Calculated properties

formula & symmetry & case & functional & remark & result & measured \\
\hline
Ga2SrH2 & #164 & neutral gallium monovacancy (VGa), pure-element reservoirs, 30-atom supercell & r2SCAN+D4 & doubtful: it includes the strain energy of another functional's geometry & defect formation enthalpy ΔHf 2.74 eV & - \\
InCuNi (11-20) & #156 & 8.7 Å thick film & DFT-LDA & - & work function 4.70 eV & - \\
Zn2SSe & #115 & +0.5% biaxial strain in the (001) plane & GGA-PBE & - & a 3.974 angstrom; lattice parameter c 5.556 angstrom & - \\
B1 KF (001) & - & 10.8 Å thick film & GGA-PBE & - & EA 0.83 eV & - \\
GeBi2Te4 & #166 & antimony at the tellurium position (SbTe) (6-fold site), sublattice concentration 1/16 & PET-OMat-S (machine-learned potential) & doubtful: it includes the strain energy of another functional's geometry & substitution energy 0.89 eV & - \\
ZnAu (10-10) & #194 & 6.8 Å thick film & GGA-PBEsol & - & DOS within ~0.2 eV of EF 0.293 states/eV per atom & - \\
L11 NiCu & R-3m & (10-10) surface, 5.7 Å film & GGA-PBEsol & doubtful & net magnetization 0.16 μ_B/atom & - \\
SnSi4C5 & #160 & - & PET-MAD-S 1.6 (machine-learned potential) & - & volume 11.5 Å^3/atom & - \\
CdI2-type MgI2 & - & ultrathin sheet, 1L & PBE+D3(BJ) & - & hole eff. mass (directional harmonic avg.) 0.579 mₑ & - \\
TiNiSi2 & Pmmn & (001) surface, 14.5 Å film & GGA-PBEsol & - & DOS within ~0.2 eV of EF 0.596 states/eV per atom & - \\
Hg6ZnMgSeSTe6 & #160 & - & MACE-MPA-0 (machine-learned potential) & - & bulk modulus B0 37 GPa & - \\
TiCrS4 & P2/m & sheet, 2 layers & rev-vdW-DF2 & - & cleavage energy Ecl 0.42 J/m^2 & - \\
Ti3HfO8 & #121 & - & PBE0 & - & theoretical VBM–CBM gap 4.73 eV & - \\
Ga3P2As (11-20) & #156 & 3.9 Å thick film & r2SCAN meta-GGA & - & EA 3.66 eV & - \\
TiZrPb2O6 & #107 & bismuth at the lead position (BiPb), 12.5% Bi-doped & GGA-PBE & doubtful: the moment doesn't fit the electron count, so bands are partly filled on this k-mesh & theoretical width of the largest electronic gap close to EF 2.211 eV; theoretical HOMO-LUMO gap 0.000 eV & - \\
SbAsP2 & #1 & ultrathin sheet, layer count 2 & PBE+D3(BJ) & - & cleavage energy Ecl 0.71 J/m^2 & - \\
Mg4TeSe3 & P-43m & Sb substituting for Se, 1 in 12 & DFT-LDA & doubtful: it includes the strain energy of another functional's geometry & substitution energy 3.18 eV & - \\
InAlPAs & C2 & - & r2SCAN+D3(BJ) & - & theoretical VBM–CBM gap 1.77 eV & - \\
Sc2Al3InN6 & Cm & - & HSE06 hybrid DFT & - & theoretical VBM–CBM gap 2.86 eV & - \\
K5CuSb2 & R-3m & Pb substituting for Cu, under +1.2% of biaxial strain in the (0001) plane (on the ordered crystal's own axes), 25% Pb & HSE03 & - & total spin moment per cell 1 μB; maximum site-projected spin moment 0.191 μB & - \\
stishovite (SiO2) & #136 & (001) face, 5.4 Å thick film & GGA-PBE & - & EA 3.66 eV & SiO2 (amorphous): electron affinity = 0.9 eV (298 K) \\
V3TiO8 & #10 & - & GGA-PBEsol & - & DOS within ~0.4 eV of EF 0.458 states/eV per atom; spin polarisation in the vicinity of the Fermi level 79.84 %; maximum site-projected spin moment 1.133 μB & - \\
VTi2C2N (110) & #107 & 4.2 Å thick film & GGA-PBEsol & - & surface energy per unit area 1.77 J/m^2 & - \\
LiH & #225 & magnesium at the lithium position (MgLi), sublattice concentration 1/27 & PET-OMAD-S (machine-learned potential) & - & substitution energy 0.57 eV & - \\